HF-modified Si(100) (6.8 HF nm⁻² added to the bare p(2×2) buckled-dimer surface), recoil ejection of SiF3 from the surface, recoil: 4.895 eV to whole SiF₃, direction: outward normal, surface attachment: 1 Si-Si bond, depth of group's Si below highest atom: 1.17 Å, cell: 1.18 nm², temperature: 0 K, one trajectory by r2SCAN molecular dynamics => normal translational energy of SiF₃ at t = 16.3 fs 4.15 eV, normal translational energy of SiF₃ at t = 34.3 fs 3.02 eV, normal translational energy of SiF₃ at t = 53.8 fs 2.00 eV, normal translational energy of SiF₃ at t = 82.3 fs 0.98 eV, normal translational energy of SiF₃ at t = 122.8 fs 0.46 eV
cubic zinc-blende AlN with 50% of the cations substituted by Sc, zero stress, one Al₂₄Sc₂₄N₄₈ special quasirandom structure (SQS) by LDA (remark: the same calculation in HSE06 missed its lab check) => calculated band gap (counting any defect levels) 2.64 eV
gaseous PdF3⁺, cation of: palladium trifluoride by ωB97M-V//ωB97X-D3(BJ) (remark: a ground state's spin is unsure) => ground-state spin multiplicity (2S + 1) 1
amorphous Al2O3 with 7.2 F per nm², reaction Al* + 3 F* + 2 H(Me2amd)(g) → Al vacancy + AlF(Me2amd)2(g) + 2 HF(g) (Me2amd = N,N'-dimethylacetamidinate) at a top Al atom (originally bonded to 2 O and 2 F), 1.11 nm² cell by rev-vdW-DF2//r2SCAN+rVV10 (remark: r2SCAN+rVV10 missed its lab check on which materials etch; one patch of a glass that a learned potential made; the surface is metastable, as it has a lower form) => total reaction energy per atom removed 3.01 eV
Hf₀.₅Zr₀.₅O₂ in the polar orthorhombic Pca2_1 structure with Sc replacing 6.25% of the cations and O vacancies on 1.56% (compensating) and 1.56% (uncompensated) of the O sites, mechanically free, single SQS configuration Hf₁₅Zr₁₅Sc₂O₆₂, uniform polarization flip, spacer layers turn polar and polar layers turn into spacers by LDA (remark: not checked against measurements) => energy of the polarization-reversed state with respect to the starting state, for a fixed dopant arrangement 18.9 meV per formula unit, spontaneous polarisation along c, taken as half the switched charge 51.4 μC/cm2
monoclinic P21/c HfO₂ with 12.5% cation-site La doping and 3.12% of O sites vacant for charge compensation, in-plane lattice fixed to the polar phase's (111) plane at +2% biaxial strain, most stable orientation of this phase, one Hf₂₈La₄O₆₂ special quasirandom structure by r2SCAN+rVV10 => average Z*_Born(La) 4.29 e, average Z*_Born(Hf) 5.10 e, average Z*_Born(O) -2.58 e
planar-constrained hexagonal h-AlN with 16.7% of the cations replaced by B, lattice-matched in plane to wurtzite (0001), biaxially strained by +2%, one SQS supercell (Al₄₀B₈N₄₈) by LDA (remark: not checked against measurements) => lattice constant a 3.062 Å, unit-cell dimension along the c axis 4.545 Å
2H-molybdenum ditelluride (space group P6₃/mmc), hydrogen atom occupying a tellurium lattice site (HTe) by r2SCAN+rVV10 with HSE06 band edges (remark: this method missed its lab check) => ε(0/+) − E_v 0.46 eV, E_c − ε(0/+) 0.73 eV, ε(-/0) − E_v 0.87 eV, E_c − ε(-/0) 0.32 eV
Pbca Hf₀.₅Zr₀.₅O₂ with 6.25% Y cation-site substitution, 1.56% compensating O-site vacancies and 1.56% uncompensated O-site vacancies, zero stress, one Hf₁₅Zr₁₅Y₂O₆₂ special quasirandom structure (SQS) by r2SCAN+rVV10 => ECN of Y 5.9, mean Y bond length 2.246 Å, ECN of Hf 6.7, mean Hf bond length 2.131 Å, ECN of Zr 6.6, mean Zr bond length 2.146 Å
Heusler ScNi2Sn (space group Fm-3m), r2SCAN structure by r2SCAN + Boltzmann transport with a constant relaxation time (remark: this method missed its lab check on Hall coefficients for a constant mean free path) => ordinary R_H at 295 K (low-field limit, negative if electron-like) 3.42 ×10⁻¹⁰ m³/C
aqueous half-reaction [SnF(H2O)5]³⁺ + 2 e⁻ ⇌ [SnF(H2O)3]⁺ + 2 H2O by r2SCAN-D4/SMD//B3LYP-D4 with no outer waters and a literature proton hydration energy (remark: the same calculation in ωB97M-V/SMD missed its lab check; the method's mean absolute error on like measurements is 0.26 V) => standard potential E° vs. SHE 1.01 V
isolated neutral Mn–Ru atom pair, lowest state found, repulsive part of V(R), classical collision of moving Mn with stationary Ru, lab-frame projectile energy by scalar-relativistic r2SCAN (remark: not checked against measurements) => nuclear contribution to the stopping cross section at 154 eV 252 eV Å², nuclear contribution to the stopping cross section at 463 eV 496 eV Å², nuclear contribution to the stopping cross section at 1544 eV 955 eV Å², nuclear contribution to the stopping cross section at 4631 eV 1520 eV Å²
bare RuAl(110) surface, F atom (bonded to Al and Ru of the surface) of adsorbed atomic F, adsorbate coverage of 1.00 per nm² by r2SCAN ΔSCF on r2SCAN+rVV10 geometries (remark: its lab check passed, but had no case like this) => E_B(F 1s) (E_F = 0, calibrated to one experimental line) 684.24 eV
Si₄₀C₄₄H₆₀ model of a-SiC:H at 42 at% H, one Ne atom, energetically preferred site in one glass model, centered 2.13 Å from the nearest atom of the unperturbed network, closest approach Ne–H at 2.15 Å, guest at rest by r2SCAN+rVV10 (remark: the glass is a bond-switching model) => q_Bader(Ne) -0.03 e, largest shift in position of a host atom 0.10 Å, E_strain (glass) 0.01 eV
the reaction MoCp(CO)(NO)* → MoCp(CO)* + NO* on Mo(110) by harmonic transition-state theory on RPBE//rev-vdW-DF2 (remark: an earlier saddle may be higher) => log10 of the forward rate constant in s⁻¹ at 200 °C 4.4, log10 of the forward rate constant in s⁻¹ at 300 °C 5.9, log10 of the forward rate constant in s⁻¹ at 400 °C 7.0
ion-pair production in the gas phase (e + SbO₂F → SbOF⁺ + O⁻ + e) by ωB97M-V//ωB97X-D3(BJ) (remark: not checked against measurements; unsure, as CCSD(T) disagrees) => thermodynamic energy threshold E_thr at 0 K 10.72 eV